Y_{Ge} in rutile germanium(IV) oxide (space group P42/mnm) (charge 0, spin 1/2, about Cs symmetry, nucleus: O with 3 Ge at 1.87 to 1.92 Å, 2.52 Å from the atom with the most spin, mean of 2 alike) was studied in HSE06, where its ¹⁷O A_iso equals -3.90 MHz, its ¹⁷O dipolar hyperfine coupling T (A∥ = a_iso + 2T) equals -6.95 MHz, its nuclear quadrupole coupling constant of ¹⁷O equals 7.43 MHz, its η_EFG equals 0.03, its atomic spin population (Voronoi partitioning) equals 0.035 electrons and its atomic s spin population ρs (PAW sphere) equals 0.001 electrons.
The Al_{Hf}–N_{O} complex in ordered Hf0.5Zr0.5O2 (space group Pc) (polar orthorhombic phase, Hf and Zr in alternate (001) planes, charge -1, spin 1/2, on the O site with 2 Hf and 1 Zr at a mean 2.11 Å, about C1 symmetry, nucleus: Al with 5 O at 1.91 to 2.06 Å and 1 N at 1.97 Å, part of the defect, 1.97 Å from the atom with the most spin) was studied in HSE06 (remark: this charge is never the stable one), where its aluminum-27 nuclear quadrupole coupling eQV_zz/h equals -5.94 MHz, its η_EFG equals 0.51, its atomic spin population (Voronoi partitioning) equals -0.004 electrons, its atomic s spin population ρs (PAW sphere) equals -0.004 electrons, its p-projected spin magnetization within the atom's PAW sphere equals -0.004 electrons and its d contribution to the site's PAW-sphere spin magnetisation equals 0.001 electrons.